crystal, symmetry, case, method, remark, result, measured
Th2SiGeO8, I-4m2, -, r2SCANh, -, calculated VBM–CBM gap 6.05 eV, -
ferroelectric LiTaO3, R3c, "(11-20) surface, 7.7 Å film", HSE06@PBE, -, calculated VBM–CBM gap 4.94 eV, bulk LiTaO3 (R3c): band gap 4.8 eV
LiMgCo12P8, P-6m2, -, r2SCAN, -, cell volume per atom 11.0 Å3/atom, -
Se, P3121, "Br substituting for Se, 5.56% Br", PBE+D3(BJ), -, calculated HOMO-LUMO gap 0.000 eV, -
TaSeS, P3m1, -, r2SCAN, -, density of states within about 0.4 eV of the Fermi energy 0.448 states/eV per atom, -
HfMoNi2Si8, P2/m, -, PBE, -, cell volume per atom 15.1 Å3/atom, -
HfTi3O8, Cm, "point defect N_O (site 2 of 8), 4.17% N", HSE06+D3(BJ), -, calculated HOMO-LUMO gap 2.220 eV; total magnetic moment per cell 1 μ_B; largest on-site spin moment 0.569 μ_B, -
TiGeSi2N4O2, P1, -, r2SCAN+rVV10, doubtful: it includes the strain energy of another functional's geometry, ΔEf -1.61 eV per atom, -